compound & symmetry & method & result \\
\hline
HfSc₂Sb₃ & No. 139 & r2SCAN+rVV10 & calculated band gap E_g 0.00 eV \\
AlZn₂Nb₂ & No. 65 & r2SCAN & real part of the dielectric function at 633 nm 2.5; imaginary part of the dielectric function at 633 nm 24 \\
Tl6WCl12 & R-3 & r2SCAN+rVV10 & minimum W–Cl interatomic distance 2.31 Å; minimum Tl–Cl interatomic distance 2.90 Å \\
Al₄AuPdCa₂ & No. 38 & r2SCAN & 44 component of the elastic stiffness tensor in Voigt notation 39.3 GPa; 55 component of the elastic stiffness tensor in Voigt notation 37.4 GPa; 66 component of the elastic stiffness tensor in Voigt notation 71.4 GPa \\